Calculated properties

indium disilicate (P21/c) | r²SCANh | theoretical band gap: 4.54 eV
La2AlBr3 (P-3m1) | r2SCAN meta-GGA | energy width of the hyperbolic regime: 0.02 eV | C* (CIE L*C*h): 21 | L* colour parameter: 56 | a* value: 11 | CIE b*: 18 | lowest of the three principal plasma energies: 0.01 eV
GaAlSb2 (I-42d) | r2SCAN meta-GGA | magnetic moment per atom: 0.00 μB per atom
(100)-oriented gallium antimonate surface (P-421m) | r²SCAN+rVV10 | γ_surf: 1.58 J/m2